First-principles data

Nb₂FeCoNi₂GaAl (Pmm2); SevenNet-0 (machine-learned potential); frequency of the lowest Γ-point optical mode (negative values denote imaginary frequencies): -64.92 cm^-1
MgZn4SSe4 (I-4m2), on the lattice of CdZn4SSe4; DFT-HSE06; calculated band gap: 2.76 eV
C₆H₄F₄Br₂P₂ (P1̄); r²SCAN+D3(BJ); calculated band gap: 2.94 eV
HfSn₃O₈ (Cmmm), -0.75% biaxial strain in the (100) plane; PBE0@PBE; calculated E_g^dir: 4.522 eV
TiGe₂ (Pnma); DFT-r2SCAN (remark: doubtful: the cells may differ in a second way, such as a distortion that only some of them made, so their differences needn't come from the stated change); reflectance at 589 nm: 54.40 %; real part of the complex refractive index at 589 nm: 4.074; absorption index k at 589 nm: 3.161; real part of the complex refractive index at 193 nm: 1.293; absorption index k at 193 nm: 2.949
Sn₄TiSe₈Te₂ (P3m1); r²SCAN+rVV10; density: 5.821 g/cm^3; average nearest-neighbor distance ⟨d_NN⟩: 2.722 Å; unit-cell parameter a: 3.830 Å; c-axis lattice parameter: 31.66 Å; average nearest-neighbor distance at the 6-coordinate Sn site: 2.763 Å
V₅W₃Pd₄ (I4mm), I4mm order with 50% unlike pairs; DFT-HSE06; calculated band gap: 0.00 eV
ZnHgSb (P6₃mc); DFT-HSE06 (remark: doubtful); average DOS within approximately ±0.2 eV of the Fermi level: 0.405 states/eV per atom
ordered Cd₀.₈Hg₀.₂Te₀.₄Se₀.₆ (Cm), +1.5% biaxial strain in the (100) plane; DFT-r2SCAN; unit-cell parameter a: 7.630 Å; lattice constant b: 4.536 Å; c-axis lattice parameter: 18.68 Å; density: 5.921 g/cm^3; average nearest-neighbor distance ⟨d_NN⟩: 2.710 Å; shortest Hg–X distance (X in the first shell): 2.707 Å
Cs₂NbVS₄ (P6̄m2); SevenNet-0 (machine-learned potential); modulus of rigidity (Hill average): 22.45 GPa; isotropic Young's modulus in the Voigt–Reuss–Hill (VRH) scheme: 59.36 GPa; elastic stiffness constant C11: 81.06 GPa; elastic stiffness constant C12: 41.65 GPa; elastic stiffness constant C13: 27.54 GPa; elastic stiffness constant C33: 156.8 GPa
C₂₃H₂₅NO₄ (P1̄), at 1 GPa; HSE06+D3; unit-cell parameter a: 9.248 Å; lattice constant b: 10.06 Å; c-axis lattice parameter: 10.84 Å; density: 1.371 g/cm^3; average nearest-neighbor distance ⟨d_NN⟩: 1.145 Å; shortest N–X distance (X in the first shell): 1.026 Å
Mg₃TaSe₄ (Cmmm); MACE-MPA-0 (machine-learned potential); frequency of the lowest Γ-point optical mode (negative values denote imaginary frequencies): 29.54 cm^-1